SCAN+rVV10 gives CsNaOsO4 (I-4, tetragonal) (remark: doubtful: it includes the strain energy of another functional's geometry) a formation enthalpy of -1.44 eV atom⁻¹.
DFT-PBEsol predicts that Pt2CuAl (Fm-3m, cubic) has a formation enthalpy of -0.66 eV atom⁻¹.
DFT-PBEsol predicts that Sc3Mn2Pd (P4/mmm) has a magnetization M of 0.55 μ_B/atom.
DFT-PBEsol predicts that Cd2Zn2STe3 (Pmm2, orthorhombic) has an electron effective mass m* of 0.08 m₀.
vdW-DF3-opt2 predicts that ScZrO (P4/nmm) has an atomic volume of 15.0 A^3/atom.
DFT-r2SCAN gives MgCdZnO3 (P2_1/m, monoclinic) a min. optical phonon freq. at Γ (imag. as negative) of 91.16 cm-1, a mean phonon thermal conductivity κph at a temperature of 300 K of 3.324 W m⁻¹ K⁻¹ and an isotopically pure lattice thermal conductivity κ_pure at 300 K, averaged over x, y and z of 3.346 W m⁻¹ K⁻¹.
DFT-PBEsol predicts that SrZrPd2 (P4/mmm, tetragonal) ((001) in-plane biaxial strain of -1.5%) has a density of states within about 0.2 eV of the Fermi energy of 0.668 states/eV per atom, an average vF of 4.072 10⁵ m/s, an E(ε) − E(0) of 4.345 meV/atom and an average of the two in-plane principal stresses (tension taken as positive) of -2.161 GPa.
DFT-r2SCAN gives CsNaMg2As2 (P4mm) an orientationally averaged effective hole mass (harmonic average) of 0.637 m₀.